Calculated properties

HSE06 + spin-orbit coupling predicts that Zn0.625Mg0.375S0.9375Te0.0625/Al0.6875Ga0.3125As on GaAs(110) (remark: this method failed a lab check: barrier for electrons) has a conduction band discontinuity ΔEc (positive if higher in Al0.6875Ga0.3125As) of 0.258 eV.
HSE06 + spin-orbit coupling predicts that the AlAsP (P fraction 0.8125)/AlP interface, coherently strained to (001)-oriented GaP has a conduction band discontinuity ΔEc (positive if higher in AlP) of -0.00219 eV, a valence band discontinuity ΔEv (positive if higher in AlAs0.1875P0.8125) of 0.177 eV, a calculated band gap of AlAs0.1875P0.8125 of 2.03 eV and a calculated band gap of AlP of 2.20 eV.
HSE06 + spin-orbit coupling predicts that AlAs0.1875P0.8125/GaAs on GaP0.875Sb0.125(001) has a conduction band discontinuity ΔEc (positive if higher in GaAs) of 0.420 eV, a valence band discontinuity ΔEv (positive if higher in AlAs0.1875P0.8125) of -1.11 eV, a calculated band gap of AlAs0.1875P0.8125 of 2.12 eV and a calculated band gap of GaAs of 1.43 eV.
HSE06 + spin-orbit coupling predicts that the Ge/SiGe (Ge fraction 0.84375) interface, coherently strained to (001)-oriented Ge has a conduction band discontinuity ΔEc (positive if higher in Si0.15625Ge0.84375) of 0.0280 eV, a valence band discontinuity ΔEv (positive if higher in Ge) of 0.0999 eV, a calculated band gap of Ge of 0.716 eV and a calculated band gap of Si0.15625Ge0.84375 of 0.844 eV.
HSE06 + spin-orbit coupling predicts that the Hg0.25Mg0.75S0.875Te0.125/GaAs0.125P0.375Sb0.5 interface, coherently strained to (110)-oriented InP (remark: this method failed a lab check: barrier for electrons) has a conduction band discontinuity ΔEc (positive if higher in GaAs0.125P0.375Sb0.5) of 0.155 eV.
HSE06 + spin-orbit coupling predicts that the InP/In0.3125Ga0.6875As0.9375P0.0625 interface, coherently strained to (001)-oriented In0.375Ga0.625As has a conduction band discontinuity ΔEc (positive if higher in In0.3125Ga0.6875As0.9375P0.0625) of -0.206 eV, a valence band discontinuity ΔEv (positive if higher in InP) of -0.415 eV, a calculated band gap of InP of 1.40 eV and a calculated band gap of In0.3125Ga0.6875As0.9375P0.0625 of 0.782 eV.
HSE06 + spin-orbit coupling predicts that the InAs0.375P0.5625Sb0.0625/InAlSb (In fraction 0.125) interface, coherently strained to (001)-oriented In0.125Al0.875Sb has a conduction band discontinuity ΔEc (positive if higher in In0.125Al0.875Sb) of 1.27 eV, a valence band discontinuity ΔEv (positive if higher in InAs0.375P0.5625Sb0.0625) of -0.189 eV, a calculated band gap of InAs0.375P0.5625Sb0.0625 of 0.412 eV and a calculated band gap of In0.125Al0.875Sb of 1.49 eV.
HSE06 + spin-orbit coupling predicts that GaAs0.25P0.75/AlAs0.6875P0.3125 on GaAs(110) has a conduction band discontinuity ΔEc (positive if higher in AlAs0.6875P0.3125) of -0.159 eV, a valence band discontinuity ΔEv (positive if higher in GaAs0.25P0.75) of 0.438 eV, a calculated band gap of GaAs0.25P0.75 of 1.70 eV and a calculated band gap of AlAs0.6875P0.3125 of 1.98 eV.